crystal	space group	functional	result
Li3SrAlTe4	P-43m	PBE0	calculated electronic band gap 2.92 eV
In6P5As	P3m1	PET-OMat-S (machine-learned potential)	formation energy from the elements -0.23 eV per atom